Computed values

* Pd2Ge(10-10) [P-62m]/Ni3S2(01-12) [R32] interface: r²SCAN+rVV10 shortest distance across the interface 2.30 angstrom
* I41md TaP(001) on P-3m1 CaMg2Bi2(0001): r²SCAN+rVV10 shortest distance across the interface 2.58 angstrom